Calculated properties

compound & symmetry & functional & crystallographic density D$_x$ [g/cm³] & energy above the convex hull of competing phases [meV/atom] \\
\hline
LuO(OH) & R3m & r2SCAN+D4 & 7.24 & 83 \\
F$_4$RbV & #127 & r2SCAN+U & 3.81 & 7 \\